Calculated properties

r2SCAN gives YScIn2N4 [P4mm] a calculated band gap of 1.01 eV. TM gives CoIn2Cu2 [Fmmm] a calculated band gap of 0.00 eV.